Simulation summary

Calculations on barium rhodium oxide (Ba<sub>3</sub>RhO<sub>5</sub>) (space group P4/mbm, no. 127) with DFT-r2SCAN yield an effective valence band density of states (300 K) of 2.5e+20 cm⁻³, a VB1–VB2 splitting in the spin channel of the VBM of 0.00 eV and an energy offset to the valence-band maximum of the other spin channel of 0.17 eV.
Calculations on K2MgPt2O6 (space group C2/m) with r2SCAN with spin–orbit coupling yield a SOC-induced valence-band spin splitting of 0.00 meV, a linear-in-k valence-band spin-splitting parameter of 0.00 eV Å, a SOC-induced conduction-band spin splitting of 0.00 meV and a k-linear conduction-band spin-splitting coefficient of 0.00 eV Å.
Calculations on C<sub>8</sub>H<sub>10</sub>N<sub>4</sub>O<sub>5</sub> (space group P-1, no. 2) with r2SCAN+rVV10 yield a hydrostatic pressure coefficient of the energy gap of 51.2 meV/GPa, a theoretical change in band gap per unit volumetric strain of -0.95 eV, a theoretical volume deformation potential of the minimum direct band gap of -1.08 eV and a bulk modulus B of 18.5 GPa.
Calculations on iron iridium aluminum silicide (Fe<sub>4</sub>Ir<sub>2</sub>AlSi) (space group P-4m2, no. 115) with DFT-r2SCAN yield an interband part of Im ε(ω) at a photon energy of 0.5 eV of 35, an interband part of Im ε(ω) at a photon energy of 0.75 eV of 19, an interband part of Im ε(ω) at a photon energy of 1 eV of 18, an interband part of Im ε(ω) at a photon energy of 1.25 eV of 21, an interband part of Im ε(ω) at a photon energy of 1.5 eV of 19 and an interband part of Im ε(ω) at a photon energy of 2 eV of 32.
With DFT-r2SCAN, we obtain for lanthanum gallium antimonide (La<sub>5</sub>Ga<sub>2</sub>Sb) (space group I4/mcm, no. 140) a n(Ga 4p) per atom summed over filled states of 2.1, an E<sub>F</sub>-referenced center of mass of the occupied Ga 4p partial DOS of -1.21 eV, a n(Sb 5s) per atom summed over filled states of 1.5, an E<sub>F</sub>-referenced center of mass of the occupied Sb 5s partial DOS of -9.46 eV, a n(Sb 5p) per atom summed over filled states of 3.7 and an E<sub>F</sub>-referenced center of mass of the occupied Sb 5p partial DOS of -2.80 eV.
With r2SCAN+rVV10, we obtain for C<sub>5</sub>H<sub>7</sub>N<sub>3</sub>OS<sub>2</sub> (space group P-1, no. 2) a shortest H–N distance of 1.05 angstrom, a shortest C–H distance of 1.09 angstrom, a shortest C–O distance of 1.23 angstrom, a shortest C–N distance of 1.30 angstrom and a shortest C–S distance of 1.73 angstrom.
With r2SCAN+rVV10 shifted to the HSE06 gap, we obtain for LiAt·H<sub>2</sub>O (space group Pmma, no. 51) a zero-frequency electronic refractive index of 1.95, a clamped-ion dielectric permittivity ε(∞) of 3.79, a n at 589 nm of 2.01, a double refraction at long wavelengths of 0.074, a birefringence at a wavelength of 589 nm of 0.080 and a ν<sub>d</sub> of 21.
Calculations on strontium rhodium gallium silicide (SrRh<sub>2</sub>GaSi) (space group P4/nmm, no. 129) with DFT-r2SCAN yield a mean atoms-in-molecules (AIM) basin volume for Sr of 16.8 Å³, a mean atoms-in-molecules (AIM) basin volume for Rh of 21.6 Å³, a mean atoms-in-molecules (AIM) basin volume for Ga of 15.7 Å³ and a mean atoms-in-molecules (AIM) basin volume for Si of 14.4 Å³.
With r2SCAN+U, we obtain for V2OF5 (space group Pc) an energy above hull (E<sub>hull</sub>) of 6 meV/atom and a ρ of 3.54 g/cm³.
Calculations on Y3InAl (space group Cmcm) with DFT-r2SCAN yield an Y-4d N(E<sub>F</sub>) per eV per Y atom of 0.73, an In-5s N(E<sub>F</sub>) per eV per In atom of 0.033, an In-5p N(E<sub>F</sub>) per eV per In atom of 0.19 and an Al-3p N(E<sub>F</sub>) per eV per Al atom of 0.22.
With DFT-r2SCAN, we obtain for thorium americium oxide (Th<sub>3</sub>AmO<sub>8</sub>) (space group R-3m, no. 166) a magnetic moment per atom of 0.00 Bohr magnetons per atom.
Calculations on Sr<sub>3</sub>TeO<sub>4</sub>Br<sub>2</sub> (space group Amm2, no. 38) with DFT-r2SCAN yield a formation energy from the elements of -2.45 eV/atom.